{"compound": "Mg-Hf-Sc compound Mg2Hf2Sc", "space_group": "I4/mmm", "method": "r2SCAN meta-GGA", "ΔHf [eV atom⁻¹]": 0.07}